1. FeIr4Cd3 [P4/mmm]: DFT-PBEsol N(E) within ~0.2 eV of E_F 0.791 states/eV per atom, spin polarization around the Fermi energy 24.26 %, G_H 57.46 GPa, Young's modulus (Voigt–Reuss–Hill average) 157.6 GPa, elastic constant C11 319.5 GPa, elastic constant C12 101.4 GPa
2. WTe2 [P63mc], at the lattice parameters of PtTe2: v2-sregTM (remark: doubtful: the average over energy may be far from the value at the Fermi level itself, and can even change the other way) N(E) within ~0.2 eV of E_F 0.736 states/eV per atom
3. MoCr4Al [F-43m], under uniaxial strain of +1.5% in the [110] direction, other dimensions fixed: SCAN N(E) within ~0.2 eV of E_F 0.549 states/eV per atom
4. BaCoSn3 [I4mm]: DFT-HSE06 N(E) within ~0.2 eV of E_F 0.341 states/eV per atom
5. Fe3Al2 [Fdd2], -2.4% (010) biaxial strain, out-of-plane dimension fixed: DFT-r2SCAN (remark: doubtful: the average over energy may be far from the value at the Fermi level itself, and can even change the other way) N(E) within ~0.2 eV of E_F 0.516 states/eV per atom
6. USi2 [Cmmm]: DFT-r2SCAN N(E) within ~0.2 eV of E_F 0.802 states/eV per atom
7. YSi2 [P6/mmm], sheared by +2.25% between the [1-100] and [11-20] axes: DFT-PBEsol N(E) within ~0.2 eV of E_F 0.579 states/eV per atom, average Fermi velocity 6.842 10⁵ m/s
8. Co4Al3Ge [Pmmm], -1% uniaxial strain along [001]: DFT-r2SCAN N(E) within ~0.2 eV of E_F 0.378 states/eV per atom, spin polarization around the Fermi energy 55.76 %, maximum local spin moment 0.617 μB